Calculated properties

According to transition-state theory on rev-vdW-DF2//r2SCAN+rVV10, the reaction O-H* + Mo(NtBu)2(NMe2)2 → O-Mo(NtBu)2(NMe2)* + HNMe2 (Mo(NtBu)2(NMe2)2 = bis(tert-butylimido)bis(dimethylamido)molybdenum) at a full inhibitor layer of (dimethylamino)trimethylsilane (bound by SiMe3(NMe2) + H* → SiC3H9* + C2H7N; 2.7 per nm²) on amorphous Al₂O₃ with 7.2 OH/nm² (supercell area 1.11 nm², p_gas = 10 Pa) (remark: not checked against measurements; crowded by its periodic images; one patch of a glass that a learned potential made; the slab has a lower form; with estimated vibrations) has a log₁₀ of the net reaction rate per surface site (s⁻¹) at 150 °C, side reactions ignored of -32.2, a log₁₀ of the net reaction rate per surface site (s⁻¹) at 250 °C, side reactions ignored of -27.2 and a log₁₀ of the net reaction rate per surface site (s⁻¹) at 350 °C, side reactions ignored of -23.7. At the transition-state theory on optB88-vdW//r2SCAN+rVV10 level, the reaction BuPO3H2 → O2P(OH)Bu* + H* (by O-H scission; BuPO3H2 = butylphosphonic acid) on clean (110) surface of tungsten (supercell area 1.13 nm², p_gas = 10 Pa) (remark: r2SCAN+rVV10 missed its lab check on sticking probabilities) shows a log₁₀ of the net reaction rate per surface site (s⁻¹) at 150 °C, side reactions ignored of 4.3, a log₁₀ of the net reaction rate per surface site (s⁻¹) at 250 °C, side reactions ignored of 4.3, a log₁₀ of the net reaction rate per surface site (s⁻¹) at 350 °C, side reactions ignored of 4.3 and a log₁₀ of the net reaction rate per surface site (s⁻¹) at 450 °C, side reactions ignored of 4.2. At the transition-state theory on r2SCAN+rVV10 level, the reaction [C7H17NO2Si]H* + Ru(EtCp)2 → [C7H17NO2Si]Ru(EtCp)* + EtCpH (Ru(EtCp)2 = bis(ethylcyclopentadienyl)ruthenium) at a full inhibitor layer of (3-aminopropyl)triethoxysilane (bound by APTES + H* → SiC7H18NO2* + C2H6O; 1.4 per nm²), less one molecule per cell, on amorphous SiO₂ with 4.1 OH/nm² (supercell area 1.45 nm², p_gas = 10 Pa) (remark: not checked against measurements; an unconfirmed saddle; one patch of a glass that a learned potential made; other bonds change too; the product can fall back, so it assumes a further step that takes 1 s; the separated products may be too high; the slab has a lower form; with estimated vibrations) shows a log₁₀ of the net reaction rate per surface site (s⁻¹) at 150 °C, side reactions ignored of -25.6, a log₁₀ of the net reaction rate per surface site (s⁻¹) at 250 °C, side reactions ignored of -22.3 and a log₁₀ of the net reaction rate per surface site (s⁻¹) at 350 °C, side reactions ignored of -19.9. At the transition-state theory on optB88-vdW//r2SCAN+rVV10 level, the reaction Ru(chd)(CO)3 → Ru(chd)(CO)3* (between the inhibitors; Ru(chd)(CO)3 = tricarbonyl(1,3-cyclohexadiene)ruthenium) at a full inhibitor layer of pyridine (bound by pyridine → pyridine*; 2.5 per nm²) on clean (0001) surface of ruthenium (supercell area 1.57 nm², p_gas = 10 Pa) (remark: not checked against measurements; from a constrained structure, not a true saddle; the inhibitors move aside, over an unknown barrier; the top may be a constrained point on the way into the layer; with estimated vibrations) shows a log₁₀ of the net reaction rate per surface site (s⁻¹) at 150 °C, side reactions ignored of -11.7, a log₁₀ of the net reaction rate per surface site (s⁻¹) at 250 °C, side reactions ignored of -10.1 and a log₁₀ of the net reaction rate per surface site (s⁻¹) at 350 °C, side reactions ignored of -9.1. At the transition-state theory on HSE06-D3(BJ)//r2SCAN+rVV10 level, the reaction [C6H6N]* + HfCp2Me2 → Me* + [C6H6N]Hf(C5H5)2Me (HfCp2Me2 = bis(cyclopentadienyl)dimethylhafnium) at a full inhibitor layer of aniline (bound by aniline + OH* → C6H6N* + H2O; 4.2 per nm²) on amorphous HfO₂ with 6.7 OH/nm² (supercell area 1.19 nm², p_gas = 10 Pa) (remark: not checked against measurements; one patch of a glass that a learned potential made; with estimated vibrations) shows a log₁₀ of the net reaction rate per surface site (s⁻¹) at 150 °C, side reactions ignored of -24.1, a log₁₀ of the net reaction rate per surface site (s⁻¹) at 250 °C, side reactions ignored of -20.0 and a log₁₀ of the net reaction rate per surface site (s⁻¹) at 350 °C, side reactions ignored of -17.2. At the transition-state theory on r2SCAN+rVV10 level, the reaction NH2* + BuCCH → C6H9* + NH3 (BuCCH = 1-hexyne) on amorphous Si₃N₄ surface with 4.3 NH₂ nm⁻² and 4.3 NH nm⁻² (supercell area 1.16 nm², p_gas = 10 Pa) (remark: this method missed its lab check on sticking probabilities; its edge-sharing tetrahedra may be unusually reactive; one patch of a glass that a learned potential made; the slab has a lower form; with estimated vibrations) shows a log₁₀ of the net reaction rate per surface site (s⁻¹) at 150 °C, side reactions ignored of -16.0, a log₁₀ of the net reaction rate per surface site (s⁻¹) at 250 °C, side reactions ignored of -13.1, a log₁₀ of the net reaction rate per surface site (s⁻¹) at 350 °C, side reactions ignored of -11.2 and a log₁₀ of the net reaction rate per surface site (s⁻¹) at 450 °C, side reactions ignored of -9.7. At the transition-state theory on HSE06-D3(BJ)//r2SCAN+rVV10 level, the reaction O-H* + MoO2Br2 → O-MoOBr2(OH)* on OH-terminated a-MoO₃ (4.1 OH/nm²) as a model for molybdenum native oxide (supercell area 1.46 nm², p_gas = 10 Pa) (remark: r2SCAN+rVV10 missed its lab check on sticking probabilities; an upper limit; from a constrained structure, not a true saddle; one patch of a glass that a learned potential made; the product can fall back, so it assumes a further step that takes 1 s; with estimated vibrations) shows a log₁₀ of the net reaction rate per surface site (s⁻¹) at 150 °C, side reactions ignored of -4.9, a log₁₀ of the net reaction rate per surface site (s⁻¹) at 250 °C, side reactions ignored of -6.7, a log₁₀ of the net reaction rate per surface site (s⁻¹) at 350 °C, side reactions ignored of -7.9 and a log₁₀ of the net reaction rate per surface site (s⁻¹) at 450 °C, side reactions ignored of -8.7. According to transition-state theory on r2SCAN+rVV10, the reaction [C4H9S]* + Ru(EtCp)2 → EtCp* + [C4H9S]Ru(EtCp) (Ru(EtCp)2 = bis(ethylcyclopentadienyl)ruthenium) at a full inhibitor layer of butanethiol (bound by BuSH → C4H9S* + ½ H2; 5.6 per nm²) on clean TiN(100) (supercell area 1.78 nm², p_gas = 10 Pa) (remark: not checked against measurements; from a constrained structure, not a true saddle; its electronic state is in doubt; the final products' energy is unknown; the reference layer relaxed to a lower form; with estimated vibrations) has a log₁₀ of the net reaction rate per surface site (s⁻¹) at 150 °C, side reactions ignored of -86.4, a log₁₀ of the net reaction rate per surface site (s⁻¹) at 250 °C, side reactions ignored of -70.0 and a log₁₀ of the net reaction rate per surface site (s⁻¹) at 350 °C, side reactions ignored of -58.9.